Simulation summary

Task: estimate the HSEsol result for MoVS$_{4}$ in P-6m2.
Answer: magnetization M 0.17 μB/atom

Task: estimate the DFT-PBEsol result for Mn4Ni3Pd in Im-3m (at 12 GPa).
Answer: magnetization M 0.00 μB/atom

Task: estimate the DFT (r2SCAN) result for spinel CuCr$_{2}$Se$_{4}$.
Answer: magnetization M 0.74 μB/atom
As measured, CuCr2Se4 (Fd-3m) has a saturation moment per atom of 0.706 μB (normal spinel).

Q: What does DFT (r2SCAN) give for ReMn2AlO6 in R3?
A: The magnetization M is 0.80 μB/atom.

Task: estimate the DFT (r2SCAN) result for CdCo3O4 in Pm (remark: not the ground state).
Answer: magnetization M 1.13 μB/atom

Task: estimate the rev-vdW-DF2 result for CrSSe in P3m1 (+0.5% biaxial strain in the (0001) plane).
Answer: magnetization M 0.71 μB/atom

Q: What does DFT-PBE give for NbCr3Ni2C in Fd-3m?
A: The magnetization M is 0.00 μB/atom.

Task: estimate the PBE0 result for manganese(II) pyrophosphate in C2/m (C2/m starting geometry).
Answer: magnetization M 0.91 μB/atom

Q: What does DFT-PBE give for CoPtCu in P3m1 (lattice fixed to that of CoNiCu)?
A: The magnetization M is 0.56 μB/atom.

Task: estimate the hybrid DFT (HSE06) result for KEuHfMoO6 in F-43m (remark: doubtful).
Answer: magnetization M 0.60 μB/atom

Q: What does DFT-PBE give for melilite-type Ba$_{2}$CoSi$_{2}$O$_{7}$ (↑↓↑↓ spin stacking of (100) planes)?
A: The magnetization M is 0.00 μB/atom.

Task: estimate the rSCAN result for a free-standing 2D crystal of CrFeBr$_{6}$ (remark: not the ground state).
Answer: magnetization M 1.00 μB/atom